PBEsol predicts that a (100) slab of Zr4PtZn (C2/m) (t_film = 21.7 Å) has a vacuum work function of 4.1 eV.
HISS gives the (10-11) surface of Nb6Cr7 (R-3m) (8.3 Å film) a vacuum work function of 3.9 eV.
PBEsol predicts that a (110) slab of Mg2RhAu (Fm-3m) (t_film = 8.9 Å) has a vacuum work function of 4.2 eV.
LDA gives the (0001) surface of ScAl2Si2 (P-3m1) (12.3 Å film) a vacuum work function of 4.3 eV.